Simulation summary

HSEsol run on hexagonal delafossite ScCuO2(11-20) surface, 6.4 Å thick layer finished: EA = 1.53 eV
HSE06@PBE run on KNaF2(11-20) surface (#166), 5.2 Å thick layer finished: EA = 0.98 eV
PBE+D3(BJ) run on 1T-SnSe2 (P-3m1), sheet, 4 layers finished: EA = 5.28 eV; vs observed: SnSe2 (P-3m1): electron affinity 5.18 eV (n-type)
DFT (PBEsol) run on SnGeSb4Te6Se2, 2D sheet finished: EA = 4.36 eV
DFT (PBE) run on InGa2Sb2Bi (P3m1), (11-20) surface, 8.9 Å film finished: EA = 3.69 eV
DFT (PBEsol) run on Tl3Br2I(11-20) surface (#187), 6.8 Å thick layer finished: EA = 3.16 eV
DFT (r2SCAN) run on CaGa2As2(11-20) surface (#166), 8.1 Å thick layer finished: EA = 3.37 eV
DFT (PBEsol) run on In2GaP2As(11-20) surface (#156), 4.1 Å thick layer finished: EA = 3.69 eV
DFT (PBE) run on Si2Ge2H, sheet finished: EA = 3.64 eV
PBE+D3 run on beta-copper(I) chloride(11-20) surface, 7.7 Å thick layer finished: EA = 3.67 eV
HSE06@PBE run on sodium bismuth sulfide(11-20) surface (#166), 8.0 Å thick layer finished: EA = 2.69 eV
DFT (r2SCAN) run on GeSiO4(100) surface (#65), 9.2 Å thick layer finished: EA = 4.74 eV